First-principles data

r2SCAN ΔSCF on r2SCAN+rVV10 geometries predicts that a Hf atom (in C6H16HfN2; bonded to 2 N, and to 3 O of the surface) of the adsorbed product of the step O-H* + O-Hf(NEtMe)3* → (O)2Hf(NEtMe)2* + HNEtMe (earlier: Hf(NEtMe)4 binds at O-H and loses NEtMe as HNEtMe) on hydroxylated monoclinic HfO2(-111), with 2.3 terminal OH and 2.3 bridging OH per nm² (coverage 0.76 per nm²) (remark: not checked against measurements; the product may have lower forms; less sure for a transition metal in a compound) has a core-level Hf 4f7/2 binding-energy shift (relative to Hf bonded to 4 N in gaseous Hf(NEtMe)4) of 0.43 eV, an initial-state part of the Hf 4f7/2 shift (relative to Hf bonded to 4 N in gaseous Hf(NEtMe)4) of 1.17 eV and a final-state (screening) part of the Hf 4f7/2 shift (relative to Hf bonded to 4 N in gaseous Hf(NEtMe)4) of -0.74 eV.

r2SCAN ΔSCF on r2SCAN+rVV10 geometries predicts that a Hf atom (in C8H13HfO; bonded to O and 6 C, and to O of the surface) of the adsorbed product of the step O-H* + Hf(MeCp)2Me(OMe) → O-Hf(MeCp)Me(OMe)* + MeCpH on α-cristobalite SiO2(101) surface with 4.9 single silanol groups per nm² (adsorbed at an areal density of 0.61/nm²) (remark: not checked against measurements; the product may have lower forms; less sure for a transition metal in a compound) has a core-level Hf 4f7/2 binding-energy shift (relative to Hf bonded to O and 11 C in gaseous Hf(MeCp)2Me(OMe)) of 0.70 eV, an initial-state part of the Hf 4f7/2 shift (relative to Hf bonded to O and 11 C in gaseous Hf(MeCp)2Me(OMe)) of 0.92 eV and a final-state (screening) part of the Hf 4f7/2 shift (relative to Hf bonded to O and 11 C in gaseous Hf(MeCp)2Me(OMe)) of -0.22 eV.